When the (111) surface of Ba2OsH6 (Fm-3m) (13.8 Å film) is calculated with HSE06, the calculated min. direct gap is 2.456 eV.